Simulation summary

We ran binary-encounter-Bethe (BEB) theory on G0W0 levels//ωB97X-D3(BJ) on gaseous ZnEtI (name: ethyliodozinc) (remark: not checked against measurements) and found that its electron energy at the ionization cross section maximum is 66 eV. When gaseous TeF4 (name: tellurium tetrafluoride) is calculated with binary-encounter-Bethe (BEB) theory on G0W0 levels//ωB97X-D3(BJ) (remark: not checked against measurements), the electron energy at the ionization cross section maximum is 108 eV. When gaseous SeF2 (name: selenium difluoride) is calculated with binary-encounter-Bethe (BEB) theory on G0W0 levels//ωB97X-D3(BJ) (remark: not checked against measurements), the electron energy at the ionization cross section maximum is 92 eV. We ran binary-encounter-Bethe (BEB) theory on Hartree-Fock orbitals with an ωB97M-V threshold on gaseous Co(NMe2) (name: (dimethylamido)cobalt) (remark: not checked against measurements; its ionization threshold is unsure; a ground state's spin is unsure; spin-contaminated) and found that its electron energy at the ionization cross section maximum is 83 eV. When gaseous PCl2(NEtMe) (name: dichloro(ethylmethylamino)phosphine) is calculated with binary-encounter-Bethe (BEB) theory on G0W0 levels//ωB97X-D3(BJ) (remark: not checked against measurements), the electron energy at the ionization cross section maximum is 70 eV. We ran binary-encounter-Bethe (BEB) theory on G0W0 levels//ωB97X-D3(BJ) on gaseous In(Me-amd) (name: (N,N'-dimethylacetamidinato)indium) (remark: not checked against measurements) and found that its electron energy at the ionization cross section maximum is 73 eV. When gaseous P(NH2)2 (name: diamidophosphorus) is calculated with binary-encounter-Bethe (BEB) theory on G0W0 levels//ωB97X-D3(BJ) (remark: not checked against measurements), the electron energy at the ionization cross section maximum is 68 eV. We ran binary-encounter-Bethe (BEB) theory on G0W0 levels//ωB97X-D3(BJ) on gaseous SiN (name: silicon mononitride) (remark: not checked against measurements) and found that its electron energy at the ionization cross section maximum is 64 eV. We ran binary-encounter-Bethe (BEB) theory on G0W0 levels//ωB97X-D3(BJ) on gaseous PH2(NMe2) (name: (dimethylamino)phosphine) (remark: not checked against measurements) and found that its electron energy at the ionization cross section maximum is 70 eV. We ran binary-encounter-Bethe (BEB) theory on G0W0 levels//ωB97X-D3(BJ) on gaseous SiMe2(NHtBu) (name: (tert-butylamido)dimethylsilicon) (remark: not checked against measurements) and found that its electron energy at the ionization cross section maximum is 70 eV.